First-principles data

With PBEsol on r2SCAN geometries, we obtain for P substituting for Ti in amorphous Ti₃₅Al₁₅N₅₀ (arithmetic mean over sites) (remark: not checked against measurements; a learned potential made the glass; some hops don't start from their lowest state; some hops differ from the host atom's; only 2 sites gave a value; sites were chosen for an easy hop of the host's atom) a binding energy of the solute–V_Ti pair at neighbouring sites (positive = bound) of 0.15 eV and a ΔE_a vs Ti self-diffusion, vacancy hop (barrier difference − binding) of -0.41 eV.

With RPBE on r2SCAN geometries, we obtain for Bi substituting for Ti in amorphous Ti₄₂Si₈N₅₀ (arithmetic mean over sites) (remark: not checked against measurements; a learned potential made the glass; some hops differ from the host atom's; some hops don't start from their lowest state; only 2 sites gave a value; sites were chosen for an easy hop of the host's atom) a binding energy of the solute–V_Ti pair at neighbouring sites (positive = bound) of 0.51 eV and a ΔE_a vs Ti self-diffusion, vacancy hop (barrier difference − binding) of -1.14 eV.

Calculations on Ru on Ti's site in amorphous Ti42Si8N50 (mean over sites) with PBEsol on r2SCAN geometries (remark: not checked against measurements; a learned potential made the glass; some hops don't start from their lowest state; some hops differ from the host atom's; sites were chosen for an easy hop of the host's atom) yield a binding energy of the solute–V_Ti pair at neighbouring sites (positive = bound) of 0.10 eV.